First-principles data

HSE06 on r2SCAN geometries gives a Ga atom (bonded to 5 O; 3.07 Å from the defect) at interstitial H (charge +1; as a hydroxyl; nearest metals Ga at 2.5 Å, Ga at 2.5 Å, Ga at 2.7 Å, Ga at 2.9 Å and Ga at 3.1 Å) in am-Ga<sub>2</sub>O<sub>3</sub> (remark: such values missed their lab check; a learned potential made the glass) a ⁷¹Ga C_Q of 21.4 MHz.